First-principles data

Calculations on an H atom (of a hydroxyl; nearest O at 1.018 and 1.67 Å; its O has Ga at 1.93 Å (which has 4 O), In at 2.25 Å (5 O), Zn at 2.27 Å (4 O)) at interstitial H (charge -1; as a hydroxyl; nearest metals Zn at 2.4 Å, Ga at 2.5 Å, In at 2.6 Å, In at 2.7 Å and Zn at 3.0 Å) in a-InGaZnO4 (cooling rate 3 K/ps) with HSE06 on r2SCAN geometries (remark: such values missed their lab check, which had only other elements; a learned potential made the glass; it may ionize in a larger cell; metals trap two of the electrons, and in HSE06 such forms are almost never as stable as charge +1; includes a lasting rearrangement of the glass) yield a nuclear quadrupole coupling constant C_Q of ²H of 0.160 MHz and a quadrupolar asymmetry of 0.04.